First-principles data

With PBEsol on r2SCAN geometries, we obtain for the recoil ejection of O from the surface of amorphous HfO2 with fluorine, reconstructed (momentum imparted along the outward normal to O lying 3.15 Å below the uppermost atom and held to the surface by 3 O-Hf bonds, 1.19 nm² surface cell at 0 K) (remark: not checked against measurements; a learned potential made the glass) a rigid dissociation energy for loss of neutral O (no atoms relaxed) of 9.92 eV.

Calculations on the recoil ejection of N from the surface of (110)-oriented molybdenum with 10.7 × 10¹⁴ nitrogen atoms/cm² added to its bare surface (momentum imparted along the outward normal to N lying 0.33 Å below the uppermost atom and held to the surface by 3 N-Mo bonds, 0.84 nm² surface cell at 0 K) with PBEsol on r2SCAN geometries (remark: the same calculation in r2SCAN missed its lab check on differences between elements' cohesive energies) yield a rigid dissociation energy for loss of neutral N (no atoms relaxed) of 7.87 eV.